Q: What does r²SCAN give for a Si dangling bond (backed by one Ge, one O and one Si) with added NH2 near the interface of HfO2/SiO2 on Si0.75Ge0.25(001) strained to Si (interface 1 (upper (001) face of Si0.75Ge0.25 under SiO2), 0.6 Å into Si0.75Ge0.25) (remark: one site in one model; this method missed its lab check)?
A: The N-H bond length (charge state 0) is 1.009 Å, the harmonic N-H stretch wavenumber (charge state 0) is 3572 cm-1, the anharmonic N-H stretch wavenumber (charge state 0) is 3424 cm-1, the harmonic N-D stretch wavenumber (charge state 0) is 2610 cm-1 and the anharmonic N-D stretch wavenumber (charge state 0) is 2530 cm-1.